According to PET-OMat-S (machine-learned potential), Mn2IrIn [F-43m, #216] (remark: not the ground state) has a bulk modulus of 186 GPa.
According to PET-MAD-S 1.6 (machine-learned potential), NaAuH2 [R-3m] has a bulk modulus of 25 GPa.
At the MACE-MPA-0 (machine-learned potential) level, V2Ta3 [R-3m, #166] shows a bulk modulus of 180 GPa.
At the DFT-PBEsol level, KHBr2 [C2/c] shows a bulk modulus of 9 GPa.
According to MACE-MPA-0 (machine-learned potential), Si6Sn2CGe3 [Fmm2, #42] has a bulk modulus of 49 GPa.
At the DFT-PBEsol level, RbK3O2 [P-4m2] shows a bulk modulus of 30 GPa.
At the PET-OMat-S (machine-learned potential) level, Mo4C3 [R3m, #160] shows a bulk modulus of 277 GPa.
At the DFT (LDA) level, Fe [Fm-3m, #225] (P = 7.5 GPa) (remark: doubtful) shows a bulk modulus of 378 GPa. When Fe (Im-3m) at ambient pressure is measured, the bulk modulus is 170 GPa (isothermal).
According to PET-OMAD-S (machine-learned potential), Ca2V2O7 [C2/m, #12] has a bulk modulus of 75 GPa.
According to DFT-HSE06, MgNi2Ga [P4/mmm, #123] has a bulk modulus of 130 GPa.
According to PET-OMAD-S (machine-learned potential), half-Heusler TaIrGe has a bulk modulus of 228 GPa.
At the rVV10 level, Zr2SSeTe2 [P3m1, #156] shows a bulk modulus of 32 GPa.
According to MACE-MPA-0 (machine-learned potential), Na2AgPO4 [I-42m] has a bulk modulus of 60 GPa.
At the DFT-PBEsol level, IrPt3Si8 [Pm-3m, #221] shows a bulk modulus of 180 GPa.
At the HSE12 level, V4GaSnC2 [P-6m2, #187] shows a bulk modulus of 193 GPa.
According to DFT-HSE06, BaMgCu2 [R3m, #160] has a bulk modulus of 32 GPa.
At the vdW-DF2 level, CoGeN2 [P63/mmc, #194] shows a bulk modulus of 143 GPa.
According to MACE-MPA-0 (machine-learned potential), PbMg2SeTe2 [Cm, #8] has a bulk modulus of 31 GPa.
At the DFT-PBEsol level, In2GaAl2P5 [R3m, #160] shows a bulk modulus of 77 GPa.
At the DFT-PBEsol level, CaAgAl4Ge2 [R-3m, #166] shows a bulk modulus of 69 GPa.
According to rev-vdW-DF2, Cs3AuBr2 [I4/mmm, #139] has a bulk modulus of 11 GPa.
According to PET-OMat-S (machine-learned potential), InBAl2Sb4 [I-4, #82] has a bulk modulus of 54 GPa.
According to HSE03, WTi4 [C2/m] has a bulk modulus of 141 GPa.
According to PET-OMat-S (machine-learned potential), SrZn3Al [I4mm, #107] has a bulk modulus of 44 GPa.
According to DFT-PBEsol, Ti3W5 [Im-3m, #229] has a bulk modulus of 235 GPa.
According to GAM, Co2AlSi3 [Pn-3m, #224] has a bulk modulus of 191 GPa.
According to DFT-HSE06, HfTi2Ru3 [P4/mmm] has a bulk modulus of 231 GPa.
At the DFT-PBEsol level, Cu2Ni2AgAuIn4 [Cm, #8] shows a bulk modulus of 111 GPa.
According to DFT-PBEsol, Zn2BC2 [I4/mmm, #139] has a bulk modulus of 140 GPa.
At the PET-MAD-S 1.6 (machine-learned potential) level, Al4NP2Bi [P-4m2, #115] shows a bulk modulus of 82 GPa.
At the PET-MAD-S 1.6 (machine-learned potential) level, Ca3PdAg2 [P4/mmm, #123] shows a bulk modulus of 48 GPa.
According to SevenNet-l3i5 (machine-learned potential), CdIn2SiO6 [R-3, #148] has a bulk modulus of 143 GPa.